Simulation summary

| Compound | Space group | System | Method | Electronic density of states near the Fermi level (within about 0.4 eV) [states/eV per atom] |
|---|---|---|---|---|
| L12 NbRu3 | Pm-3m | Rh substituting for Nb, 1 in 8 | GGA-PBEsol | 1.062 |
| Ba$_{6}$RhPd$_{2}$Au | R3, rhombohedral | platinum dopant on a rhodium site, site fraction 1/4 | r²SCAN | 0.593 |